Simulation summary

- reaction [VO2Cl2]⁻ + H2O ⇌ [VO2Cl2(OH)]²⁻ + H⁺ in aqueous solution: ωB97M-V/SMD//B3LYP-D4 with 12 explicit outer waters plus a DLPNO-CCSD(T) correction found without them (remark: the same calculation in ωB97M-V/SMD missed its lab check; the method's mean absolute error on like measurements is 1.9 log units; a large T1 diagnostic) −log Ka at 25 °C 7.5
- the aqueous equilibrium [Mo(OH)3(H2O)3]⁺ ⇌ [Mo(OH)4(H2O)2] + H⁺: PBE0-D3(BJ)/SMD//B3LYP-D4 with no outer waters and a literature proton hydration energy (remark: the same calculation in ωB97M-V/SMD missed its lab check; the method's mean absolute error on like measurements is 4.1 log units) −log Ka at 25 °C 4.3
- dissociation of aqueous [Co(C6H6O7)(H2O)3] into H⁺ and [Co(C6H5O7)(H2O)3]⁻, ligand, in any protonation state: citrate: PBE0-D3(BJ)/SMD//B3LYP-D4 with no outer waters and a literature proton hydration energy (remark: the same calculation in ωB97M-V/SMD missed its lab check; the method's mean absolute error on like measurements is 4.1 log units) −log Ka at 25 °C 4.7
- the aqueous equilibrium [NbO(O2)(OH)(H2O)3] ⇌ [NbO(O2)(OH)2(H2O)2]⁻ + H⁺, ligand, in any protonation state: peroxide: ωB97M-V/SMD//B3LYP-D4 with no outer waters and a literature proton hydration energy (remark: this method missed its lab check; the method's mean absolute error on like measurements is 4.1 log units) −log Ka at 25 °C 3.3, standard reaction free energy ΔG° at 25 °C 18.9 kJ/mol
- loss of H⁺ and H2O from [Cu(C6H5N3)(H2O)2]⁺ to give [Cu(C6H4N3)(H2O)] in water, ligand, in any protonation state: benzotriazole: ωB97M-V/SMD//B3LYP-D4 with 12 explicit outer waters plus a DLPNO-CCSD(T) correction found without them (remark: the same calculation in ωB97M-V/SMD missed its lab check; the method's mean absolute error on like measurements is 1.9 log units) −log Ka at 25 °C 2.4
- loss of H⁺ and H2O from [Al(C4H4O6)(H2O)4]⁺ to give [Al(C4H3O6)(H2O)3] in water, ligand, in any protonation state: L-tartrate: r²SCAN-D4/SMD//B3LYP-D4 with no outer waters and a literature proton hydration energy (remark: the same calculation in ωB97M-V/SMD missed its lab check; the method's mean absolute error on like measurements is 4.0 log units) −log Ka at 25 °C 1.0
- dissociation of aqueous [TiCl(OH)(H2O)4]²⁺ into [TiOCl(H2O)4]⁺ and H⁺: ωB97M-V/SMD//B3LYP-D4 with 12 explicit outer waters plus a DLPNO-CCSD(T) correction found without them (remark: the same calculation in ωB97M-V/SMD missed its lab check; the method's mean absolute error on like measurements is 1.9 log units) −log Ka at 25 °C -8.1
- acid dissociation [TaOCl(OH)3(H2O)]⁻ ⇌ [TaOCl(OH)4]²⁻ + H⁺ in aqueous solution: PBE0-D3(BJ)/SMD//B3LYP-D4 with no outer waters and a literature proton hydration energy (remark: the same calculation in ωB97M-V/SMD missed its lab check; the method's mean absolute error on like measurements is 4.1 log units) −log Ka at 25 °C 9.1
- the aqueous equilibrium [WO3(H3SiO4)]⁻ ⇌ [WO3(H2SiO4)]²⁻ + H⁺, ligand, in any protonation state: silicate: PBE0-D3(BJ)/SMD//B3LYP-D4 with no outer waters and a literature proton hydration energy (remark: the same calculation in ωB97M-V/SMD missed its lab check; the method's mean absolute error on like measurements is 4.1 log units) −log Ka at 25 °C 15.8
- the aqueous equilibrium [Sc(OH)3(H2O)3] ⇌ [Sc(OH)4(H2O)2]⁻ + H⁺: ωB97M-V/C-PCM//B3LYP-D4 with no outer waters and a literature proton hydration energy (remark: the same calculation in ωB97M-V/SMD missed its lab check) −log Ka at 25 °C 11.9
- dissociation of aqueous [PtCl(OH)3(H2O)2] into H⁺ and [PtCl(OH)4(H2O)]⁻: ωB97M-V/SMD//B3LYP-D4 with 12 explicit outer waters plus a DLPNO-CCSD(T) correction found without them (remark: the same calculation in ωB97M-V/SMD missed its lab check; the method's mean absolute error on like measurements is 1.9 log units) −log Ka at 25 °C 6.5
- aqueous equilibrium [Bi(NH3)(H2O)7]³⁺ ⇌ [Bi(NH3)(OH)(H2O)4]²⁺ + 2 H2O + H⁺: ωB97M-V/SMD//B3LYP-D4 with 12 explicit outer waters (remark: this method missed its lab check; the method's mean absolute error on like measurements is 1.6 log units) −log Ka at 25 °C 4.8, standard reaction free energy ΔG° at 25 °C 27.3 kJ/mol
- dissociation of aqueous [Co(NH2OH)(H2O)5]²⁺ into [Co(NH2OH)(OH)(H2O)4]⁺ and H⁺, ligand, in any protonation state: hydroxylamine: ωB97M-V/C-PCM//B3LYP-D4 with no outer waters and a literature proton hydration energy (remark: the same calculation in ωB97M-V/SMD missed its lab check) −log Ka at 25 °C 2.3
- dissociation of aqueous [Ga(NO3)(H2O)5]²⁺ into [Ga(NO3)(OH)(H2O)4]⁺ and H⁺, ligand, in any protonation state: nitrate: PBE0-D3(BJ)/SMD//B3LYP-D4 with 12 explicit outer waters (remark: the same calculation in ωB97M-V/SMD missed its lab check; the method's mean absolute error on like measurements is 2.2 log units) −log Ka at 25 °C 2.7
- formation of neutral [NiF(OH)(H2O)4] and H⁺ from the [NiF(H2O)5]⁺ cation in water: PBE0-D3(BJ)/SMD//B3LYP-D4 with 12 explicit outer waters (remark: the same calculation in ωB97M-V/SMD missed its lab check; the method's mean absolute error on like measurements is 2.2 log units) −log Ka at 25 °C 9.8
- acid dissociation equilibrium [CeF(H2O)7]³⁺ ⇌ [CeF(OH)(H2O)6]²⁺ + H⁺ in water: ωB97M-V/C-PCM//B3LYP-D4 with no outer waters and a literature proton hydration energy (remark: the same calculation in ωB97M-V/SMD missed its lab check) −log Ka at 25 °C -16.2
- formation of neutral [Zn(SO4)(H2O)5] and H⁺ from the [Zn(HSO4)(H2O)5]⁺ cation in water, ligand, in any protonation state: sulfate: ωB97M-V/SMD//B3LYP-D4 with no outer waters and a literature proton hydration energy (remark: this method missed its lab check; the method's mean absolute error on like measurements is 4.1 log units) −log Ka at 25 °C -3.6, standard reaction free energy ΔG° at 25 °C -20.5 kJ/mol
- equilibrium C2H3O2S⁻(aq) ⇌ C2H2O2S²⁻(aq) + H⁺(aq), ligand, in any protonation state: thioglycolate: ωB97M-V/SMD//B3LYP-D4 with 12 explicit outer waters plus a DLPNO-CCSD(T) correction found without them (remark: the method's mean absolute error on like measurements is 1.0 log units) −log Ka at 25 °C 8.4
- Ag(H2O)4+ = Ag(OH)(H2O) + 2 H2O + H+ (aqueous): PBE0-D3(BJ)/SMD//B3LYP-D4 with 12 explicit outer waters (remark: the same calculation in ωB97M-V/SMD missed its lab check; the method's mean absolute error on like measurements is 2.2 log units) −log Ka at 25 °C 9.7
- the aqueous equilibrium [Ru(NH3)3(H2O)3]²⁺ ⇌ [Ru(NH3)3(OH)(H2O)2]⁺ + H⁺: ωB97M-V/SMD//B3LYP-D4 with 12 explicit outer waters (remark: this method missed its lab check; the method's mean absolute error on like measurements is 1.6 log units) −log Ka at 25 °C 9.4, standard reaction free energy ΔG° at 25 °C 53.4 kJ/mol
- aqueous equilibrium [Zr(OH)(H2O)6]³⁺ + H2O ⇌ [Zr(OH)2(H2O)6]²⁺ + H⁺: PBE0-D3(BJ)/SMD//B3LYP-D4 with 12 explicit outer waters (remark: the same calculation in ωB97M-V/SMD missed its lab check; the method's mean absolute error on like measurements is 2.2 log units; a structure keeps a stray imaginary mode) −log Ka at 25 °C 3.0
- acid dissociation equilibrium [Cr(C3H4N2)(H2O)5]³⁺ ⇌ [Cr(C3H4N2)(OH)(H2O)4]²⁺ + H⁺ in water, ligand, in any protonation state: pyrazole: ωB97M-V/SMD//B3LYP-D4 with no outer waters and a literature proton hydration energy (remark: this method missed its lab check; the method's mean absolute error on like measurements is 4.1 log units) −log Ka at 25 °C -5.5, standard reaction free energy ΔG° at 25 °C -31.2 kJ/mol
- the aqueous equilibrium [VOF(OH)(H2O)3]⁺ ⇌ [VOF(OH)2] + 2 H2O + H⁺: r²SCAN-D4/SMD//B3LYP-D4 with no outer waters and a literature proton hydration energy (remark: the same calculation in ωB97M-V/SMD missed its lab check; the method's mean absolute error on like measurements is 4.0 log units) −log Ka at 25 °C -8.4
- acid dissociation [Co(C2H5O7P2)(H2O)4]⁻ ⇌ [Co(C2H4O7P2)(H2O)4]²⁻ + H⁺ in aqueous solution, ligand, in any protonation state: 1-hydroxyethane-1,1-diphosphonate: r²SCAN-D4/SMD//B3LYP-D4 with 12 explicit outer waters (remark: the same calculation in ωB97M-V/SMD missed its lab check; the method's mean absolute error on like measurements is 2.6 log units) −log Ka at 25 °C 5.6